With GGA-PBEsol, we obtain for Ba3TaN3 in Cmcm a formation energy from the elements of -0.87 eV atom⁻¹.
With AM05, we obtain for V6SnGe in Pm-3 a formation energy from the elements of -0.25 eV atom⁻¹.
Calculations on In4BPAs4 in Imm2 with DFT-LDA yield a formation energy from the elements of 0.03 eV atom⁻¹.
Calculations on NbAg in P4/nmm with GGA-PBEsol yield a formation energy from the elements of 0.10 eV atom⁻¹.
Calculations on Mg3Zn3Se5Te in P3m1 with r²SCAN yield a formation energy from the elements of -1.09 eV atom⁻¹.
Calculations on Hf2TaIrO8 in Cmm2 with DFT-LDA (remark: doubtful: it includes the strain energy of another functional's geometry) yield a formation energy from the elements of -3.03 eV atom⁻¹.
Calculations on BeZnS2 in Pmn21 with SevenNet-l3i5+D3(BJ) (machine-learned potential) yield a formation energy from the elements of -1.00 eV atom⁻¹.
Calculations on Hf4AlN2Te in P-6m2 with MACE-MPA-0 (machine-learned potential) yield a formation energy from the elements of -1.06 eV atom⁻¹.
With MACE-MPA-0 (machine-learned potential), we obtain for Zr2TiNi in P4mm a formation energy from the elements of -0.17 eV atom⁻¹.
With DFT-LDA, we obtain for Ge7S3Se4 in R3m a formation energy from the elements of -0.27 eV atom⁻¹.
With GGA-PBEsol, we obtain for MgCuIn in I4mm a formation energy from the elements of 0.00 eV atom⁻¹.
Calculations on YCuTl5 in P4/mmm with HSE yield a formation energy from the elements of -0.09 eV atom⁻¹.